Q: What does r2SCAN+rVV10 give for clean alpha-phase Al2O3(0001) substrate after SF6 adsorption (undissociated, 0.73 molecules/nm²)?
A: The shortest bond from adsorbate F to surface Al is 2.03 Å and the largest change in S-F bond length on adsorption is 0.095 Å.

Q: What does rev-vdW-DF2 give for atomic F adsorbed on Al-terminated θ-CuAl2(001)?
A: The shortest F–Al bond length between adsorbate and surface is 1.70 Å.